Simulation summary

formula & space group & system & method & remark & result \\
\hline
hexagonal lanthanum oxide & P$\bar{3}$m1 & H–O complex (H$_\text{i}$–O$_\text{i}$), charge 0, spin 1/2, about Cs symmetry, nucleus: H with 1 O at 1.00 Å and 3 La at 2.70 to 2.81 Å, part of the defect, 3.08 Å from the atom with the most spin & DD-PBE0 on HSE06 geometries & this charge is never the stable one & ¹H Fermi contact coupling -8.81 MHz; axial component b of the ¹H hyperfine tensor (with A∥ = a + 2b) 14.0 MHz; spin density integrated over the atom's Voronoi cell 0.013 electrons \\
α-quartz silica & - & C–H complex (C$_\text{O}$–H$_\text{i}$), charge 0, spin 1/2, about C1 symmetry, nucleus: H with 1 C at 1.08 Å, part of the defect, 1.08 Å from the atom with the most spin & PBEsol on HSE06 geometries & - & ¹H Fermi contact coupling -46.2 MHz; axial component b of the ¹H hyperfine tensor (with A∥ = a + 2b) -17.1 MHz; spin density integrated over the atom's Voronoi cell 0.068 electrons \\
3C-silicon carbide & - & vacancy–H complex (Vac$_\text{C}$–H$_\text{i}$), 3C polytype, charge 0, spin 1/2, about C2v symmetry, nucleus: H with 2 Si at 1.63 to 1.66 Å, part of the defect, 1.63 Å from the atom with the most spin & HSE06 & - & ¹H Fermi contact coupling -72.0 MHz; axial component b of the ¹H hyperfine tensor (with A∥ = a + 2b) 23.3 MHz; spin density integrated over the atom's Voronoi cell 0.159 electrons; spin-up minus spin-down s occupation in the atom's PAW sphere -0.017 electrons; l = 1 component of the spin population in the atom's PAW sphere 0.012 electrons \\
c-silicon & - & Pd–H complex (Pd$_\text{Si}$–H$_\text{i}$), charge 0, spin 1/2, about C1 symmetry, nucleus: H with 1 Pd at 1.66 Å and 1 Si at 1.70 Å, part of the defect, 2.57 Å from the atom with the most spin & PBEsol on HSE06 geometries & - & ¹H Fermi contact coupling -7.38 MHz; axial component b of the ¹H hyperfine tensor (with A∥ = a + 2b) -2.31 MHz; spin density integrated over the atom's Voronoi cell 0.022 electrons \\
sinoite (disilicon dinitride oxide) & - & O–H complex (O$_\text{N}$–H$_\text{i}$), charge +1, spin 1/2, about C1 symmetry, nucleus: H with 2 O at 2.34 to 2.42 Å and 2 N at 2.52 to 2.53 Å, part of the defect and with the most spin & r²SCAN on HSE06 geometries & this charge is never the stable one & ¹H Fermi contact coupling 1410 MHz; axial component b of the ¹H hyperfine tensor (with A∥ = a + 2b) 1.05 MHz; spin density integrated over the atom's Voronoi cell 0.834 electrons \\
beta-silicon nitride & P6$_3$/m & C–H complex (C$_\text{Si}$–H$_\text{i}$), charge 0, spin 1/2, about Cs symmetry, nucleus: H with 1 N at 1.00 Å, part of the defect, 1.88 Å from the atom with the most spin & DD-PBE0 on HSE06 geometries & this charge is never the stable one & ¹H Fermi contact coupling 0.53 MHz; axial component b of the ¹H hyperfine tensor (with A∥ = a + 2b) 8.32 MHz; spin density integrated over the atom's Voronoi cell 0.016 electrons \\
rutile titanium dioxide & - & H–H complex (H$_\text{i}$–H$_\text{i}$), charge 0, spin 1, about C1 symmetry, nucleus: H with 1 O at 0.98 Å, part of the defect, 3.69 Å from the atom with the most spin & PBEsol on HSE06 geometries & - & ¹H Fermi contact coupling 0.01 MHz; axial component b of the ¹H hyperfine tensor (with A∥ = a + 2b) 0.36 MHz; spin density integrated over the atom's Voronoi cell 0.000 electrons \\
monoclinic zirconia & P2$_1$/c & N–H complex (N$_\text{O}$–H$_\text{i}$), charge -1, spin 1/2, on the O site with 3 Zr at a mean 2.09 Å, about C1 symmetry, nucleus: H with 1 N at 1.03 Å and 2 Zr at 2.41 to 2.49 Å, part of the defect, 2.41 Å from the atom with the most spin & PBEsol on HSE06 geometries & this charge is never the stable one & ¹H Fermi contact coupling 4.83 MHz; axial component b of the ¹H hyperfine tensor (with A∥ = a + 2b) 1.59 MHz; spin density integrated over the atom's Voronoi cell 0.011 electrons \\
α-alumina & - & Ge–H complex (Ge$_\text{Al}$–H$_\text{i}$), charge +1, spin 1/2, about C1 symmetry, nucleus: H with 1 O at 0.99 Å, part of the defect, 3.37 Å from the atom with the most spin & PBEsol on HSE06 geometries & this charge is never the stable one & ¹H Fermi contact coupling 35.9 MHz; axial component b of the ¹H hyperfine tensor (with A∥ = a + 2b) 2.42 MHz; spin density integrated over the atom's Voronoi cell 0.013 electrons \\
wurtzite AlN & P63mc & interstitial H next to interstitial H, charge -1, spin 1/2, about C3v symmetry, nucleus: H with 3 Al at 2.00 to 2.01 Å, 3 N at 2.14 Å and 1 H at 2.22 Å, part of the defect and with the most spin & HSE06 & this charge is never the stable one & ¹H Fermi contact coupling 1091 MHz; axial component b of the ¹H hyperfine tensor (with A∥ = a + 2b) 1.49 MHz; spin density integrated over the atom's Voronoi cell 0.513 electrons; spin-up minus spin-down s occupation in the atom's PAW sphere 0.286 electrons; l = 1 component of the spin population in the atom's PAW sphere 0.001 electrons \\
monoclinic gallium oxide & - & Fe–H complex (Fe$_\text{Ga}$–H$_\text{i}$), charge +1, spin 5/2, on the Ga site with 6 O at a mean 2.00 Å, about Cs symmetry, nucleus: H with 1 O at 1.05 Å, part of the defect, 2.49 Å from the atom with the most spin & HSE06 & - & ¹H Fermi contact coupling -0.19 MHz; axial component b of the ¹H hyperfine tensor (with A∥ = a + 2b) 4.54 MHz; spin density integrated over the atom's Voronoi cell 0.002 electrons \\
monoclinic hafnium oxide & - & Si–H complex (Si$_\text{Hf}$–H$_\text{i}$), charge 0, spin 1/2, about C1 symmetry, nucleus: H with 1 O at 1.00 Å, part of the defect, 1.9 Å from the atom with the most spin & HSE06 & this charge is never the stable one & ¹H Fermi contact coupling -0.75 MHz; axial component b of the ¹H hyperfine tensor (with A∥ = a + 2b) 37.8 MHz; spin density integrated over the atom's Voronoi cell 0.231 electrons; spin-up minus spin-down s occupation in the atom's PAW sphere 0.003 electrons; l = 1 component of the spin population in the atom's PAW sphere 0.022 electrons \\
h-boron nitride & - & H–H complex (H$_\text{i}$–H$_\text{i}$), at the measured lattice, charge +1, spin 1/2, about Cs symmetry, nucleus: H with 1 N at 1.03 Å, part of the defect, 3.1 Å from the atom with the most spin & DD-PBE0 on HSE06 geometries & this charge is never the stable one & ¹H Fermi contact coupling 21.9 MHz; axial component b of the ¹H hyperfine tensor (with A∥ = a + 2b) 1.90 MHz; spin density integrated over the atom's Voronoi cell 0.012 electrons \\
cubic yttrium oxide & - & H interstitial defect (H$_\text{i}$), charge 0, spin 1/2, about C3 symmetry, nucleus: H with 6 O at 2.43 to 2.51 Å and 4 Y at 2.44 to 2.48 Å, part of the defect and with the most spin & HSE06 & this charge is never the stable one & ¹H Fermi contact coupling 1135 MHz; axial component b of the ¹H hyperfine tensor (with A∥ = a + 2b) 0.85 MHz; spin density integrated over the atom's Voronoi cell 0.625 electrons; spin-up minus spin-down s occupation in the atom's PAW sphere 0.303 electrons \\
HfZrO4 & Pc & vacancy of O next to interstitial H, polar orthorhombic phase, Hf and Zr in alternate (001) planes, charge -2, spin 1/2, on the O site with 1 Hf and 2 Zr at a mean 2.11 Å, about C1 symmetry, nucleus: H with 2 Zr at 1.99 to 2.10 Å and 1 Hf at 2.02 Å, part of the defect, 1.99 Å from the atom with the most spin & HSE06 & - & ¹H Fermi contact coupling -23.8 MHz; axial component b of the ¹H hyperfine tensor (with A∥ = a + 2b) 8.69 MHz; spin density integrated over the atom's Voronoi cell 0.119 electrons; spin-up minus spin-down s occupation in the atom's PAW sphere -0.006 electrons; l = 1 component of the spin population in the atom's PAW sphere 0.003 electrons \\
IGZO (InGaZnO$_4$) & P2/m & H–O complex (H$_\text{i}$–O$_\text{i}$), Ga and Zn ordered in rows, charge 0, spin 1/2, about C1 symmetry, nucleus: H with 1 O at 0.97 Å, part of the defect, 2.7 Å from the atom with the most spin & HSE06 & this charge is never the stable one & ¹H Fermi contact coupling -9.39 MHz; axial component b of the ¹H hyperfine tensor (with A∥ = a + 2b) 7.84 MHz; spin density integrated over the atom's Voronoi cell 0.003 electrons; spin-up minus spin-down s occupation in the atom's PAW sphere -0.002 electrons; l = 1 component of the spin population in the atom's PAW sphere 0.001 electrons \\